{"compound": "SrAuF4", "space_group": "I4/mcm", "system": "O substituting for F, 1 in 16", "method": "r2SCAN meta-GGA", "DOS within ~0.4 eV of EF [states/eV per atom]": 0.344}
{"compound": "FrNa2AsS4", "space_group": "I-42m", "system": "(100) surface, 10.8 Å film", "method": "DFT (PBEsol)", "surface energy per unit area [J/m^2]": 0.3}
{"compound": "GaB₄AsP₃Sb", "space_group": "P1, #1", "method": "HSE06 hybrid DFT", "cell volume per atom [Å3/atom]": 15}
{"compound": "Ag₅Cu₃", "space_group": "R3̄m, #166", "method": "DFT (PBEsol)", "DOS within ~0.4 eV of EF [states/eV per atom]": 0.300}
{"compound": "In₇AlAs₅Sb₃", "space_group": "Pm, #6", "system": "neutral vacancy on the In sublattice (V_In) (site 7 of 7), 32-atom simulation cell", "method": "HSE06 hybrid DFT", "calculated HOMO-LUMO energy gap ΔEHL [eV]": 0.000}
{"compound": "Sn₄S₅Te₃", "space_group": "Pm, #6", "system": "neutral vacancy on the Sn sublattice (V_Sn) (site 2 of 4), 24 atoms per supercell, pure elements as reference", "method": "r2SCAN+D3(BJ)", "defect formation energy [eV]": 2.3}
{"compound": "Mg₂PtSn", "space_group": "P4/mmm, #123", "system": "(110) face, thickness t = 6.6 Å", "method": "DFT (PBEsol)", "workfunction [eV]": 4.1}
{"compound": "Sc₂In₂GaN₅", "space_group": "Immm, #71", "system": "Cd on the Sc site (Cd_Sc), 1-in-6 replacement", "method": "DFT-LDA", "remark": "doubtful: the moment doesn't fit the electron count, so bands are partly filled on this k-mesh", "total magnetic moment per cell [μ_B]": 0.726, "highest spin moment of any atom [μ_B]": 0.106}
{"compound": "Mn2NiAl3", "space_group": "P4/mmm", "system": "(110) surface, 5.9 Å film", "method": "r2SCAN meta-GGA", "remark": "doubtful", "degree of spin polarisation around EF [%]": -30.28}
{"compound": "TiMoNi4Si9", "space_group": "Cm", "system": "Co substituting for Ni (site 4 of 4), 1 in 12", "method": "DFT (PBEsol)", "energy of substitution [eV]": -0.6}
{"compound": "ZrIrCo₄", "space_group": "F4̄3m, #216", "system": "neutral vacancy on the Ir sublattice (V_Ir), 24-atom simulation cell", "method": "TM", "DOS within ~0.4 eV of EF [states/eV per atom]": 1.081, "degree of spin polarisation around EF [%]": -49.81, "total magnetic moment per cell [μ_B]": 23.11, "highest spin moment of any atom [μ_B]": 1.567}
{"compound": "V₅Pd₇", "space_group": "C2/m, #12", "method": "MEAM (force field)", "cell volume per atom [Å3/atom]": 14}
{"compound": "V₂CrS₆", "space_group": "C2/m, #12", "system": "2D sheet, layer number N = 1", "method": "r2SCAN+D3(BJ)", "magnetic moment [μ_B/atom]": 0.5}
{"compound": "Lu2TiSiO7", "space_group": "Cm", "system": "N substituting for O (site 3 of 5), 1 in 21", "method": "DFT (PBEsol)", "total magnetic moment per cell [μ_B]": 1, "highest spin moment of any atom [μ_B]": 0.498}
{"compound": "Pt₂AuCu", "space_group": "P6₃/mmc, #194", "system": "(112̄0) face, thickness t = 4.1 Å", "method": "r2SCAN meta-GGA", "mean NN distance [Å]": 2.567, "extent of the slab's atomic coordinates along the surface normal [Å]": 2.883, "separation of the closest pair of atoms [Å]": 2.395}
{"compound": "MgY₂Cu₂", "space_group": "P4/mbm, #127", "system": "(100) face, thickness t = 7.6 Å", "method": "r2SCAN+SOC", "remark": "doubtful", "DOS within ~0.2 eV of EF [states/eV per atom]": 0.747}
{"compound": "Chevrel-phase NaMo₆Se₈", "system": "S on the Se site (S_Se) (next to 4 Mo), 1-in-16 replacement", "method": "DFT (PBEsol)", "DOS within ~0.4 eV of EF [states/eV per atom]": 0.556}
{"compound": "InGaTeS₅", "space_group": "P1, #1", "method": "SevenNet-l3i5+D3(BJ) (machine-learned potential)", "heat of formation [eV/atom]": -0.4}
{"compound": "MgSn4Se5", "space_group": "C2/m", "method": "r2SCAN-L", "DOS within ~0.4 eV of EF [states/eV per atom]": 0.056}
{"compound": "CdSiN₂", "space_group": "Pna2₁, #33", "system": "(010) face, thickness t = 13.3 Å", "method": "DFT-LDA", "surface energy per unit area [J/m^2]": 2.1}
{"compound": "Ti₇Nb₃", "space_group": "C2/m, #12", "system": "(010) face, thickness t = 9.2 Å", "method": "DFT (PBEsol)", "workfunction [eV]": 4.5}
{"compound": "PbCdZn₂Se₄", "space_group": "I4̄, #82", "method": "DFT (PBEsol)", "electron effective mass [m_0]": 0.30}
{"compound": "Y₃C₂", "system": "(112̄0) thin film, around 7 angstroms thick, outermost yttrium swapped out for scandium", "method": "DFT (PBEsol)", "mean NN distance [Å]": 2.178, "thickness between the outermost atoms [Å]": 5.158, "distance from a substituted site to the nearest host atom in the film [Å]": 2.088}
{"compound": "TaMoSi", "space_group": "Pnma, #62", "system": "(100) face, thickness t = 10.2 Å", "method": "vdW-DF2", "workfunction [eV]": 4.1}